Simulation summary

[PBE+D3(BJ)] Y2Te2Se, sheet: ionization energy = 5.69 eV
[r2SCAN] CoCu (space group No. 123), superlattice with a 1 + 1 repeat: net moment = 0.94 μB/atom
[SevenNet-l3i5+D3(BJ) (machine-learned potential)] MoSSe, ultrathin sheet, parallel-stacked bilayer, S on top of Mo: binding energy of the two layers = 0.512 J/m²
[PBEsol] CoNiSi₂ (space group No. 25): net moment = 0.06 μB/atom
[PBE] Mg2Zn2SSeTe2 (space group P4mm), 1 + 1 superlattice: density of states within about 0.4 eV of the Fermi level = 0.128 states/eV per atom
[r2SCAN] MgP₂V (space group No. 194) (remark: doubtful: it includes the strain energy of another functional's geometry): energy of formation = -0.60 eV/atom
[MACE-MPA-0 (machine-learned potential)] yttrium orthotantalate (space group No. 119): highest zone-centre vibration of the computed cell = 671.3 cm⁻¹
[PBEsol] FeCo2Ni (space group P4/mmm): density of states within about 0.4 eV of the Fermi level = 0.982 states/eV per atom, largest spin moment on one atom = 2.585 μB
[r2SCAN] KLaHf2O6 (space group Pmm2) (remark: doubtful: it includes the strain energy of another functional's geometry): energy of formation = -3.54 eV/atom
[PBE] CsHfLaO₆Zr (space group No. 38), superlattice with a 2 + 2 repeat: volume = 14.8 Å³/atom
[LDA] CdMnO2 (space group P3m1) (remark: not the ground state): energy of formation = -1.16 eV/atom
[PBEsol] ordered Ba₀.₅Sr₀.₅O₂ (space group No. 38), superlattice with a 1 + 1 repeat: mean distance from Ba to its 8 nearest neighbours = 2.638 Å
[PET-MAD-S 1.6 (machine-learned potential)] ordered Hf₁.₅Zr₀.₅SiN (space group No. 6): shear modulus (Hill average) = 86.90 GPa, Young's modulus (Hill average) = 217.8 GPa, highest zone-centre vibration of the computed cell = 520.9 cm⁻¹, Poisson's ratio (Hill average) = 0.253, longitudinal speed of sound in a polycrystal = 5.150 km/s, transverse speed of sound in a polycrystal = 2.962 km/s
[PET-MAD-S 1.6 (machine-learned potential)] CFY₂ (space group No. 166): shear modulus (Hill average) = 62.73 GPa, Young's modulus (Hill average) = 144.8 GPa, elastic constant C11 = 180.2 GPa, elastic constant C12 = 29.31 GPa, elastic constant C13 = 22.23 GPa, elastic constant C33 = 129.4 GPa
[r2SCAN] A15 SbTa₃: density of states within about 0.4 eV of the Fermi level = 0.418 states/eV per atom
[PBEsol] Sr2ZrTiO6 (space group P4/mmm), 2 + 2 superlattice: volume = 13.0 Å³/atom
[PBE+D3(BJ)] TaNbS2Se2 (space group P3m1), 2 + 2 superlattice (remark: doubtful): density of states within about 0.4 eV of the Fermi level = 0.668 states/eV per atom
[PBEsol] AgAu₂NaO₂ (space group No. 67), superlattice with a 2 + 2 repeat: hole mass (harmonic mean over directions) = 0.437 m_e
[PET-OMat-S (machine-learned potential)] Ag₂Au₂Pt (space group No. 10), superlattice with a 1 + 1 repeat: volume = 17.2 Å³/atom
[r2SCAN] HfSSe (space group No. 156) (remark: doubtful: it includes the strain energy of another functional's geometry): energy of formation = -1.68 eV/atom
[PBEsol] CNZr₂ (space group No. 12): computed band gap = 0.00 eV
[PBE] AsPTa (space group No. 10), superlattice with a 1 + 1 repeat: mean distance from As to its 6 nearest neighbours = 2.698 Å, mean distance from P to its 6 nearest neighbours = 2.674 Å
[PBE+D3(BJ)] cobalt(IV) oxide, ultrathin sheet: density of states within about 0.2 eV of the Fermi level = 0.713 states/eV per atom, spin polarisation near the Fermi level = -86.77 %, largest spin moment on one atom = 0.763 μB
[vdW-DF-cx] Hf4CN3 (space group C2/m): density of states within about 0.4 eV of the Fermi level = 0.258 states/eV per atom
[LDA] ordered Ta₀.₅Nb₀.₅N (space group No. 25): computed band gap = 0.00 eV
[WC] Ni4SiGe3 (space group Pm) (remark: doubtful: it includes the strain energy of another functional's geometry): energy of formation = -0.40 eV/atom
[PBEsol] ordered Na₀.₅Li₀.₅BiTe₂ (space group No. 119), superlattice with a 1 + 1 repeat: mean electron mass = 0.06 m_e
[HSEsol] ordered GaSe₀.₅S₀.₅, ultrathin sheet (remark: doubtful): electron affinity = 3.45 eV
[MACE-MPA-0 (machine-learned potential)] LuZr (space group No. 187), superlattice with a 1 + 1 repeat: volume = 26.0 Å³/atom
[PET-MAD-S 1.6 (machine-learned potential)] ordered Hf₀.₅Ti₀.₅Ge (space group No. 38): energy of formation = -0.45 eV/atom
[PBE+D3] BiSbSeTe2, sheet, two layers, turned 180°, Te over Bi: computed smallest direct gap = 0.456 eV
[LDA] Al2GeI2, sheet, two layers, turned 180°, I over Al: work function = 4.80 eV